First-principles data

PdPbCl₆ (space group R3̄m) | DFT-r2SCAN | density 3.804 g/cm3 | ⟨dNN⟩ 2.409 Å | lattice parameter along the a axis 10.49 Å | lattice parameter c 7.237 Å | mean radius of the first coordination shell around the chlorine site 2.333 Å
3C-silicon carbide (space group F4̄3m) | DD-PBE0 | theoretical electronic band gap 2.33 eV [observed: band gap = 2.36 eV (3C, 298 K)]
HfTiB4 (space group P6/mmm) | DFT-r2SCAN | bulk modulus B0 260 GPa
MgIn2SnO6 (space group P-3m1) | DFT (LDA) (remark: doubtful: it includes the strain energy of another functional's geometry) | E_form -1.93 eV/atom
Ta4NiCo (space group I422), +1.5% uniaxial strain along [001], other dimensions held | DFT-r2SCAN | wavenumber of the lowest-lying optical phonon at the Brillouin zone centre (negative if imaginary) 63.02 cm-1
In2Ga2Al3N7 (space group R3m) | r²SCAN+rVV10 (remark: doubtful: it includes the strain energy of another functional's geometry) | E_form -0.86 eV/atom
AlB₂N₃ (space group P3m1), +0.5% uniaxial strain along [11-20] | DFT-PBEsol | atomic volume 7.4 Å^3/atom
MgScGa₂ (space group P4/mmm) | DFT-HSE06 | wavenumber of the lowest-lying optical phonon at the Brillouin zone centre (negative if imaginary) 114.7 cm-1